DFT results

AlRu₂La₂ in Immm, #71 by r2SCAN => permittivity at 633 nm (ε1) 5.5, permittivity at 633 nm (ε2) 21
Al₂Ga₅Mg₂ in P1̄, #2 by r2SCAN => permittivity at 633 nm (ε1) -26, permittivity at 633 nm (ε2) 26
Mo₄Nb₅Ti₂ in C2/m, #12 by r2SCAN => permittivity at 633 nm (ε1) -5.1, permittivity at 633 nm (ε2) 27
MnCr2VO8 in Cmmm by r2SCAN+U => permittivity at 633 nm (ε1) 5.6, permittivity at 633 nm (ε2) 5.2
TaW4Mo3 in Pmmm by r2SCAN => permittivity at 633 nm (ε1) -0.40, permittivity at 633 nm (ε2) 27
Rh3CuIn4 in I4/mmm by r2SCAN => permittivity at 633 nm (ε1) -2.1, permittivity at 633 nm (ε2) 11
AlAg₂Pd₃ in Cmmm, #65 by r2SCAN => permittivity at 633 nm (ε1) -7.2, permittivity at 633 nm (ε2) 12
In₄Rh₂Y₃ in P6̄, #174 by r2SCAN => permittivity at 633 nm (ε1) 4.4, permittivity at 633 nm (ε2) 21
Ru₂Si in Pnma, #62 by r2SCAN => permittivity at 633 nm (ε1) -0.21, permittivity at 633 nm (ε2) 33
LaAgZn2 in Cmcm by r2SCAN => permittivity at 633 nm (ε1) -9.4, permittivity at 633 nm (ε2) 22
Ag₃MgSr₄ in Pmm2, #25 by r2SCAN => permittivity at 633 nm (ε1) -9.6, permittivity at 633 nm (ε2) 6.9
SmPtSn in Pnma by r2SCAN => permittivity at 633 nm (ε1) -0.27, permittivity at 633 nm (ε2) 13
Ta3Rh2Pt3 in Immm by r2SCAN => permittivity at 633 nm (ε1) 7.0, permittivity at 633 nm (ε2) 32
InRuLa₂C in P4/mmm, #123 by r2SCAN => permittivity at 633 nm (ε1) -5.5, permittivity at 633 nm (ε2) 18
La₃Ge₄ in Immm, #71 by r2SCAN => permittivity at 633 nm (ε1) 3.6, permittivity at 633 nm (ε2) 13
CuCaSr in C2/m, #12 by r2SCAN => permittivity at 633 nm (ε1) -8.4, permittivity at 633 nm (ε2) 5.9
Zn₂Pt₄ZrHf in P4/mmm, #123 by r2SCAN => permittivity at 633 nm (ε1) 9.8, permittivity at 633 nm (ε2) 26
Zn₄Pd₄Ba₃ in I4̄3m, #217 by r2SCAN => permittivity at 633 nm (ε1) 0.11, permittivity at 633 nm (ε2) 11
B2 PbSe by r2SCAN+rVV10 => permittivity at 633 nm (ε1) 21, permittivity at 633 nm (ε2) 10
Ga₃Zn₇ in P1̄, #2 by r2SCAN => permittivity at 633 nm (ε1) -20, permittivity at 633 nm (ε2) 35
RhCa₄N in C2/c, #15 by r2SCAN => permittivity at 633 nm (ε1) -0.24, permittivity at 633 nm (ε2) 9.4
SnPtYb in P6̄2m, #189 by r2SCAN => permittivity at 633 nm (ε1) -0.84, permittivity at 633 nm (ε2) 18
Zn₃AgPt₁₂ in P4/mmm, #123 by r2SCAN => permittivity at 633 nm (ε1) -13, permittivity at 633 nm (ε2) 23
Sn₄RhLa₂ in Amm2, #38 by r2SCAN => permittivity at 633 nm (ε1) 1.9, permittivity at 633 nm (ε2) 19